Simulation summary

## reactant complex of the gas-phase ligand exchange Mo((CH3)3CN)2Cl2 + BH3 → MoH((CH3)3CN)2Cl + BH2Cl, singlet state
PBE0-D3(BJ)//ωB97X-D3(BJ) results
remark: not checked against measurements
enthalpy change from the free reactants at 298 K: -137.4 kJ/mol

## the reactant complex of the gas-phase abstraction Nb(CH3O)5 + OH → Nb(CH3O)4(HCHO) + H2O, doublet
r2SCAN-D4//ωB97X-D3(BJ) results
remark: not checked against measurements
enthalpy change from the free reactants at 298 K: -102.5 kJ/mol